At the r²SCAN+rVV10 level, copper (100) surface, bare before adsorption, with 11.8 × 10¹⁴ Br atoms/cm² adsorbed (lateral cell area of 1.01 nm²) (remark: a rebuilt layer, which a real surface needn't reach) shows a mean QTAIM (Bader) atomic charge in the starting surface, surface Cu subsequently bonded to 2 added Br of -0.02 e, a mean Bader charge of surface Cu bonded to 2 added Br, after modification of 0.24 e, a mean Cu–Cu back-bond length before modification, for back bonds that stay intact, surface Cu bonded to 2 of the added Br of 2.498 Å and a mean bond distance from surface Cu carrying 2 added Br to its back-bonded Cu neighbors, intact bonds, after modification of 2.525 Å. At the r²SCAN+rVV10 level, an α-cristobalite SiO2(101) slab with 1.2 HF nm⁻² adsorbed on its F-covered face (initially 4.9 F nm⁻²) (lateral cell area of 1.63 nm²) (remark: a rebuilt layer, which a real surface needn't reach) shows a mean Bader charge before the modification, lifted surface O bonded to 2 H of the added atoms of -1.68 e and a mean Bader charge after the modification, lifted surface O bonded to 2 H of the added atoms of -1.18 e. According to r²SCAN+rVV10, initially pristine α-Al2O3(0001) with HF adsorbed at 15.3 nm⁻² (lateral cell area of 1.37 nm²) (remark: a rebuilt layer, which a real surface needn't reach) has a mean Bader charge before the modification, lifted surface O bonded to 1 H of the added atoms of -1.71 e, a mean Bader charge after the modification, lifted surface O bonded to 1 H of the added atoms of -1.48 e, an average length of the intact O–Al back bonds before surface modification (lifted surface O bonded to 1 added H) of 1.742 Å and an average length of the intact O–Al back bonds after surface modification (lifted surface O bonded to 1 added H) of 1.824 Å. At the r²SCAN+rVV10 level, HCl-exposed β-Si3N4(0001) with 6.0 NH2/nm² and 6.0 NH/nm², after 4.0 HCl/nm² had adsorbed (lateral cell area of 1.50 nm²) shows a mean QTAIM (Bader) atomic charge in the starting surface, surface N subsequently bonded to 1 added H of -1.57 e and a mean Bader charge of surface N bonded to 1 added H, after modification of -1.49 e. At the r²SCAN+rVV10 level, a rearranged form of fluorinated monoclinic ZrO2(-111), with F, after adsorbing 4.5 HF per nm² (1.33 nm² cell) (remark: a rebuilt layer, which a real surface needn't reach) shows a mean QTAIM (Bader) atomic charge in the starting surface, surface O subsequently bonded to 1 added H of -1.30 e, a mean Bader charge of surface O bonded to 1 added H, after modification of -1.28 e, a pre-modification average O–Zr back-bond distance (bonds that remain unbroken) at surface O sites that bind 1 added H of 2.101 Å and a mean O–Zr back-bond length after modification, intact back bonds of surface O bonded to 1 added H of 2.124 Å. At the r²SCAN+rVV10 level, H/ZnO(10-10) (wurtzite, 11.9 H nm⁻² on the clean surface) (lateral cell area of 1.34 nm²) shows a mean QTAIM (Bader) atomic charge in the starting surface, surface O subsequently bonded to 1 added H of -1.24 e, a mean Bader charge of surface O bonded to 1 added H, after modification of -1.26 e, a pre-modification average O–Zn back-bond distance (bonds that remain unbroken) at surface O sites that bind 1 added H of 1.885 Å and a mean O–Zn back-bond length after modification, intact back bonds of surface O bonded to 1 added H of 2.044 Å. According to r²SCAN+rVV10, the (111) surface of cubic bixbyite Y2O3, initially clean, after substitution of 2 Cl for each of 1.5 O atoms per nm² (lateral cell area of 1.94 nm²) has a mean QTAIM (Bader) atomic charge in the starting surface, surface Y subsequently bonded to 1 added Cl of 2.19 e, a mean Bader charge of surface Y bonded to 1 added Cl, after modification of 2.21 e, a pre-modification average Y–O back-bond distance (bonds that remain unbroken) at surface Y sites that bind 1 added Cl of 2.263 Å and a mean Y–O back-bond length after modification, intact back bonds of surface Y bonded to 1 added Cl of 2.267 Å. According to r²SCAN+rVV10, AlN(10-10), with one OH on each top Al and one H on each top N, after adsorbing 1.1 HF per nm² (0.93 nm² cell) (remark: a rebuilt layer, which a real surface needn't reach; the starting surface has a lower form) has a mean Bader charge before the modification, lifted surface N bonded to 1 H of the added atoms of -2.09 e and a mean Bader charge after the modification, lifted surface N bonded to 1 H of the added atoms of -1.13 e.